[TM] TaMo2BC in Pmc21 (remark: doubtful: the cell and its end members may not have kept one structure): ΔH_mix relative to TaMo₂B₂ (P4/mbm) and TaMo₂C₂ (P4/mbm) = 51.92 meV/atom